Calculations on the reaction Hf(NMe2)4 → HfC8H24N4(H)* (in which the surface's O-H bond parts, with what it took from the surface in brackets; Hf(NMe2)4 = tetrakis(dimethylamido)hafnium) at a full inhibitor layer of butanoic acid (bound by nPrCOOH + OH* → C4H7O2* + H2O; 5.0 per nm²) on OH-terminated amorphous HfO₂ (6.7 OH nm⁻²) (1.19 nm² periodic slab, gas held at 10 Pa) with transition-state theory on optB88-vdW//r2SCAN+rVV10 (remark: not checked against measurements; a higher saddle may lie on the way; a product has no bond to the surface, and might desorb; a surface atom is drawn up, over an unknown barrier; an unconfirmed saddle; one patch of a glass that a learned potential made; the product can fall back, so it assumes a further step that takes 1 s; with estimated vibrations) yield a log10 of the net rate per site in s⁻¹ at 150 °C, for this reaction in the absence of competing ones of -47.6, a log10 of the net rate per site in s⁻¹ at 250 °C, for this reaction in the absence of competing ones of -42.5 and a log10 of the net rate per site in s⁻¹ at 350 °C, for this reaction in the absence of competing ones of -39.0.